Cs2Ge3Te5 in C2/m, (010) surface, 6.5 Å film by AM05 (remark: doubtful: it includes the strain energy of another functional's geometry) -> surface energy γ 0.22 J m-2
PbHfO3 in P21/m, (010) surface, 6.9 Å film by DFT-r2SCAN -> ionisation energy 5.72 eV
Y3RuIn3Ge2 in P-62m by DFT-PBEsol -> near-Fermi-level density of states (DOS, window half-width ≈ 0.2 eV) 0.386 states/eV per atom
CaZn2Al2 in #139, neutral antisite Ca on the Al sublattice (Ca_{Al}), 25-atom host supercell by DFT-PBEsol -> near-Fermi-level density of states (DOS, window half-width ≈ 0.4 eV) 0.372 states/eV per atom
ordered ZrAuAl0.75Ga0.25 in #215 by r2SCAN+D3(BJ)-ATM -> atomic volume 20.5 Å3/atom
Ba2CaPbTi4O12 in #42 by HISS -> CBM effective mass 0.76 m_0
Ir2Rh, (001)-cut slab, roughly 11 Å in thickness, outermost Rh sites occupied by Au by HSEsol -> near-Fermi-level density of states (DOS, window half-width ≈ 0.2 eV) 0.883 states/eV per atom
CaSn3Se4 in Pm-3m by PET-MAD-S 1.6 (machine-learned potential) -> polycrystalline shear modulus in the Voigt-Reuss-Hill approximation 26.96 GPa, Hill-averaged Young's modulus 68.86 GPa, mixing energy relative to SnSe and CaSe in the Fm-3m structure 11.22 meV atom⁻¹, isotropic Poisson ratio (VRH) 0.277, longitudinal sound velocity vl (polycrystalline) 4.009 km/s, transverse sound velocity vt of the polycrystalline aggregate 2.226 km/s